Crystal & Symmetry & Method & Mean Ga-site bond distance (CN = 6) [Å] \\
\hline
monoclinic Ga$_{3}$Te$_{2}$Se$_{2}$ & C2/m & r2SCAN meta-GGA & 2.767 \\
monoclinic Sc$_{2}$GaAlN$_{4}$ & Cm & DFT (PBEsol) & 2.168 \\